DFT results

amorphous Si22.4Al10.8Zn2.9O63.9 by DFT (r2SCAN) (remark: a learned potential made the glass) → static relative permittivity 5.26
amorphous Sn25.2In9.8O65 by DFT (r2SCAN) (remark: a learned potential made the glass) → static relative permittivity 16.3
amorphous La18.9Zr11.7Hf7.2O54.8N7.5 by DFT (r2SCAN) (remark: a learned potential made the glass) → static relative permittivity 24.6
amorphous Hf19Ti11.2La3.7O66 by DFT (r2SCAN) (remark: a learned potential made the glass) → static relative permittivity 22.3
amorphous Ga21.6In18.4O60 by DFT (r2SCAN) (remark: a learned potential made the glass) → static relative permittivity 13.3
amorphous Si73Ba15La12 oxide by DFT (r2SCAN) (remark: a learned potential made the glass) → static relative permittivity 7.62
amorphous SiB5.4N3.6 (2.648 g/cc) by DFT (r2SCAN) (remark: a learned potential made the glass) → static relative permittivity 13.9
amorphous SiBC:H (35 at.% Si, 11 at.% B, 46 at.% C and 8 at.% H, 2.698 g/cc) by DFT (r2SCAN) (remark: a learned potential made the glass) → static relative permittivity 12.0
amorphous Si26.1La8.7O65.2 by DFT (r2SCAN) (remark: a learned potential made the glass) → static relative permittivity 8.17
amorphous germanium-arsenic-tellurium-selenium (15 at.% Ge, 20 at.% As, 20 at.% Te and 45 at.% Se) by DFT (r2SCAN) (remark: a learned potential made the glass) → static relative permittivity 11.8
amorphous La22.4Nb12.6O65 by DFT (r2SCAN) (remark: a learned potential made the glass) → static relative permittivity 24.3
amorphous Ga52Mg25Zn15Ge8 oxide by DFT (r2SCAN) (remark: a learned potential made the glass) → static relative permittivity 11.7
amorphous Si65B35 oxide by DFT (r2SCAN) (remark: a learned potential made the glass) → static relative permittivity 3.55
amorphous Si22.7B12.8O64.5 by DFT (r2SCAN) (remark: a learned potential made the glass) → static relative permittivity 3.58
amorphous Si21.7Ga13.9O64.3 by DFT (r2SCAN) (remark: a learned potential made the glass) → static relative permittivity 5.66
amorphous Si18.9La14.8Zr4.2O49.7N12.4 by DFT (r2SCAN) (remark: a learned potential made the glass) → static relative permittivity 15.5
amorphous Zr19Nb9.8Hf2.9O68.3 by DFT (r2SCAN) (remark: a learned potential made the glass) → static relative permittivity 24.8
amorphous Nb37Al35La28 oxide by DFT (r2SCAN) (remark: a learned potential made the glass) → static relative permittivity 18.6
amorphous Si39.2O25.5N35.3 by DFT (r2SCAN) (remark: a learned potential made the glass) → static relative permittivity 6.83
amorphous Si58B34Al8 oxide by DFT (r2SCAN) (remark: a learned potential made the glass) → static relative permittivity 4.02
amorphous Hf17Si11.5Al11.1O33.8N26.6 by DFT (r2SCAN) (remark: a learned potential made the glass) → static relative permittivity 15.0
amorphous germanium-tellurium-selenium (28 at.% Ge, 48 at.% Te and 24 at.% Se) by DFT (r2SCAN) (remark: a learned potential made the glass) → static relative permittivity 17.1
amorphous Nb16.1Hf7.4La6.1Al2.6O67.9 by DFT (r2SCAN) (remark: a learned potential made the glass) → static relative permittivity 20.3
amorphous Zn21.2Ge11.5W5.8O61.5 by DFT (r2SCAN) (remark: a learned potential made the glass) → static relative permittivity 10.8
amorphous tantala by DFT (r2SCAN) (remark: a learned potential made the glass) → static relative permittivity 22.4
amorphous Zr15.2W8.8Hf3.6Te2.7O69.6 by DFT (r2SCAN) (remark: a learned potential made the glass) → static relative permittivity 14.5
amorphous Hf36.8Al1.9O30.6N30.6 by DFT (r2SCAN) (remark: a learned potential made the glass) → static relative permittivity 23.5
amorphous antimony-tellurium-sulfur (52 at.% Sb, 9 at.% Te and 39 at.% S) by DFT (r2SCAN) (remark: a learned potential made the glass) → static relative permittivity 31.1
amorphous Si26.3Al13.6O34.3N25.8 by DFT (r2SCAN) (remark: a learned potential made the glass) → static relative permittivity 7.53
amorphous arsenic-tellurium-selenium (38 at.% As, 33 at.% Te and 29 at.% Se) by DFT (r2SCAN) (remark: a learned potential made the glass) → static relative permittivity 16.9
amorphous As5Te3Se2 by DFT (r2SCAN) (remark: a learned potential made the glass) → static relative permittivity 15.6
amorphous Si18.2Al14.2Y4O63.6 by DFT (r2SCAN) (remark: a learned potential made the glass) → static relative permittivity 6.79